Simulation summary

Crystal  Symmetry  Method  K0 [GPa]
orthorhombic Ti₂Nb₂CN₂  #44  PBEsol  261
tetragonal TiHf₂SiO₈  #119  r2SCAN  229